Computed values

With r²SCAN+rVV10, we obtain for the (02-21) surface of Bi2Sb [P-3m1] (remark: perhaps lowered by a distortion) a surface energy of 0.5 J/m2.